First-principles data

- Cu2CdSiSe4 [#121], bands: hse06, direction: fastest, kelvin: 300, field: 100, length: 50, deformation: 2: ensemble Monte Carlo (on r2SCAN's valleys corrected by HSE06, with an input set by hand) (remark: with an input chosen by hand) maximum drift velocity of electrons 1.39 10⁷ cm/s, field at which electrons reach 90% of their maximum velocity 14 kV/cm, field at the electrons' peak velocity 20 kV/cm, fall of the electrons' velocity between the field of its maximum and twice that field 24 %, drift velocity of electrons at 100 kV/cm 0.73 10⁷ cm/s, mean energy of electrons at 100 kV/cm 0.583 eV
- Ag2Ga2SeS3 [#5]: strained cells' stresses (r2SCAN) longitudinal modulus, as AMSET was given it 89 GPa
- (107) ordered Ta0.6Nb0.4 surface [#139]: r2SCAN meta-GGA surface energy 2.51 J/m²
- (33-1) In3AsP2 surface [#9]: r2SCAN+rVV10 surface energy 0.79 J/m²
- Na5CoO2Se [P4/mmm]: r2SCAN+rVV10 largest atomic moment 1.69 μB, magnetisation 0.00 T, lead of parallel spins over the best other order -9 meV per magnetic atom
- AgZn2GaSe4 [I-42m], bands: hse06, direction: fastest, kelvin: 300, field: 100, length: 50, height: 0.9: ensemble Monte Carlo (on r2SCAN's valleys corrected by HSE06, with an input set by hand) (remark: with an input chosen by hand) mean velocity of electrons over their first 50 nm at 100 kV/cm 3.73 10⁷ cm/s, electron mobility along the field by Monte Carlo 1100 cm²/(V s)
- FeB-type HfB: r2SCAN meta-GGA bulk modulus 204 GPa
- NaHgIn intermetallic [#187]: r2SCAN meta-GGA energy of formation -0.26 eV per atom